Simulation summary

At the ωB97X-D3(BJ) level, an intermediate of the gas-phase protolysis Co(EtCp)2 + HI → Co(EtCp)I + EtCpH (doublet, whose only reacting bonds are the old Co-C and the new H-C; EtCpH: 1-ethylcyclopentadiene) shows a d(Co–C) for the bond broken by the reaction of 2.05 Å, a Mayer bond index of the Co-C bond that the reaction cleaves of 2.03, a d(H–I) for the bond broken by the reaction of 2.56 Å, a Mayer bond index of the H-I bond that the reaction cleaves of 0.18, a r_Co–I (bond formed during the reaction) of 4.26 Å and a bond order (Mayer) of the Co–I bond formed on going from reactants to products of 0.04.
At the ωB97X-V level, the gas-phase ligand-exchange TS for Co(CH₂CHCH₂)(CO)₃ + SiCl₄ → CoCl(CO)₃ + SiCl₃CH₂CHCH₂ (singlet path, step 2 of 2) shows a d(Co–C) for the bond broken by the reaction of 2.31 Å, a Mayer bond index of the Co-C bond that the reaction cleaves of 0.36, a d(Si–Cl) for the bond broken by the reaction of 3.12 Å, a Mayer bond index of the Si-Cl bond that the reaction cleaves of 0.09, a r_Co–Cl (bond formed during the reaction) of 2.24 Å and a bond order (Mayer) of the Co–Cl bond formed on going from reactants to products of 0.92.
According to ωB97X-D3(BJ), the post-reaction complex of the ligand exchange Co(CH₂CHCH₂)(CO)₃ + Al(C₂H₅)₃ → Co(C₂H₅)(CO)₃ + Al(CH₂CHCH₂)(C₂H₅)₂ in the gas phase (singlet) has a d(Co–C) for the bond broken by the reaction of 2.08 Å, a Mayer bond index of the Co-C bond that the reaction cleaves of 0.80, a d(Al–C) for the bond broken by the reaction of 2.94 Å, a Mayer bond index of the Al-C bond that the reaction cleaves of 0.11, a r_Co–C (bond formed during the reaction) of 2.04 Å and a bond order (Mayer) of the Co–C bond formed on going from reactants to products of 0.81.